Simulation summary

* ScInSe3 (#160): HSE06 calculated VBM–CBM gap 1.80 eV
* Mg3Se2S (#9): HSE06 calculated direct band gap 3.85 eV, calculated fundamental gap including spin–orbit effects 3.75 eV
* Y5Ge2Sb2 (#64), spin-restricted: r2SCAN theoretical density 5.78 g/cm3, E_coh per atom 4.87 eV per atom, N(E_F) 0.769 per eV per atom
* Mg7Cd8ZnTe8Se8 (#1): HSEsol ΔH_f -0.88 eV per atom
* Zr2P3S (#99): r2SCAN ΔH_f -1.24 eV per atom
* double perovskite Sr2GdRuO6: r2SCAN G 67 GPa, elastic modulus 175 GPa
* wurtzite CdSe (#186): r2SCAN+rVV10 G 14 GPa, elastic modulus 39 GPa [experiment: shear modulus = 15 GPa (polycrystal, 298 K), Young's modulus = 42 GPa]
* (11-21)-oriented Ti2N surface (#162): r2SCAN work function 3.92 eV
* Zr5SnSb3 (#193): r2SCAN bulk modulus B 114 GPa
* MgZnSn2O6 (#146): HSE06 calculated direct band gap 3.74 eV, calculated fundamental gap including spin–orbit effects 3.59 eV
* ZrRh36Sn23 (#146): r2SCAN ΔH_f -0.36 eV per atom
* BaY2O4 (#62): HSE06 net magnetic moment μ 0.00 μB/atom
* ordered Ge0.25Si0.75O2 (#154), nitrogen interstitial: the study of a defect (r2SCAN, against HSE06's band edges) ΔE_f of the defect at midgap under optimal growth conditions for its formation 5.02 eV, interstitial E_f at E_F = E_g/2 (elemental chemical potential) 3.99 eV
* (110)-oriented TiZn2Al surface (#123): r2SCAN work function 4.21 eV
* FeCu (#123): r2SCAN G 70 GPa, elastic modulus 183 GPa
* (215)-oriented Hf4TaRu5 surface (#123): r2SCAN surface energy γ 2.60 J/m²